First-principles data

## hexagonal molybdenum ditelluride, K_Mo center
DD-RSH-CAM results
remark: this charge state isn't settled
K–Te nearest-neighbour bond length for charge 0: 2.98 Å
off-center distance of the K dopant, charge state 0: 0.34 Å
K–Te nearest-neighbour bond length for charge -1: 3.01 Å
off-center distance of the K dopant, charge state -1: 0.13 Å
K–Te nearest-neighbour bond length for charge -2: 3.01 Å
off-center distance of the K dopant, charge state -2: 0.05 Å